Simulation summary

According to r2SCAN+rVV10 with HSE06 band edges, a Ni dopant on an As site (Ni_As) in monoclinic As3 Sb1 Se6 (P21/m) (site 2e at 0.59 0.25 0.63, in the growth that favours it most) has an E_form at the VBM (q = +1) of 0.68 eV, an E_form at the VBM (q = 0) of 0.68 eV, an E_form at the VBM (q = -1) of 0.85 eV, an E_form at the VBM (q = -2) of 2.06 eV and an E_form at the VBM (q = -3) of 2.71 eV.

According to DFT-r2SCAN, Be interstitial migration in cubic O3 Sc2 (Ia-3) (bixbyite, +2 charge state) has a 3D migration barrier of 1.63 eV.

At the DFT-HSE06 level, monoclinic Ca1 O4 W1 (010) (P2/c) (terminated by 2 O, with Ca beneath, from the bulk band edges) shows a CBM depth below vacuum of 3.32 eV.

At the DFT-r2SCAN level, tetragonal As4 Cd1 Si2 Zn1 (001) (I-4) (terminated by half a layer of As, with CdSi beneath, from the bulk band edges) shows a VBM depth below vacuum of 5.38 eV.

At the r2SCAN+rVV10 level, A7 Sb (0001) (Sb-terminated, with Sb beneath) shows an outward relaxation of surface Sb atoms relative to the slab center of 0.06 Å.

At the DFT-HSE06 level, interstitial H next to interstitial H in α-Al2O3 (R-3c) (remark: a lower state of H_i–H_i(+3) may be missing) shows a binding energy Eb for (H_i–H_i)[3+] from H_i[+] + H_i[+] + h⁺ (energy released on pairing) of 0.51 eV.

At the DFT-HSE06 level, PbC10N2H8Br2 (C2/m) shows a calculated bandgap in the monolayer limit of 2.18 eV.

At the DFT-HSE06 level, tetragonal Ga2 Ge1 Te1 (001) (I-42d) (terminated by half a layer of Ga, with GeTe beneath, from the bulk band edges) shows a CBM depth below vacuum of 3.59 eV.

According to r2SCAN+rVV10, tetragonal As2 Eu4 O1 (103) (I4/mmm) (terminated by half a layer of Eu, with As beneath) has a specific surface energy of 0.87 J/m².

According to DFT-r2SCAN, orthorhombic Eu2 In1 (001) (Pnma) (Eu-terminated, with In beneath) has a local magnetic moment of the topmost Eu atoms of 7.01 Bohr magnetons.

According to r2SCAN+rVV10, rhombohedral Na1 Pr1 Se2 (R-3m) has a nearest-neighbour Pr–Se distance of 2.98 Å and a nearest-neighbour Na–Se distance of 3.04 Å.

According to DFT-HSE06, the vacancy–Ag complex (V_Zn–Ag_Zn) in wurtzite ZnO (P63mc) has a trap level Et − Ev (+/0) of 0.20 eV, a trap depth Ec − Et (+/0) of 2.33 eV, a trap level Et − Ev (0/-) of 0.71 eV, a trap depth Ec − Et (0/-) of 1.82 eV, a trap level Et − Ev (-/2-) of 1.21 eV and a trap depth Ec − Et (-/2-) of 1.32 eV.